parallel bilayer of H-WTe2 on HfS2 in AbC BcB stacking, bottom-up stacking notation, uppercase anions, strained into a commensurate 1×1 cell by LDA (remark: not checked against measurements; rough, as the gap is nearly or fully closed) → energy relative to AbC AbA stacking 16.97 meV per unit cell, spacing of the atomic planes bounding the van der Waals gap 3.119 angstrom, dipole potential step (upper vacuum relative to lower vacuum) 484.3 mV, rigid-layer shear mode frequency 13.1 1/cm, ω_LBM (rigid layers) 29.1 1/cm
parallel bilayer of H-WTe2 on PtS2 in AbC CaC stacking, bottom-up stacking notation, uppercase anions, strained into a commensurate 1×1 cell by LDA (remark: not checked against measurements) → energy relative to AbC AbA stacking 77.39 meV per unit cell, spacing of the atomic planes bounding the van der Waals gap 3.836 angstrom, dipole potential step (upper vacuum relative to lower vacuum) 162.7 mV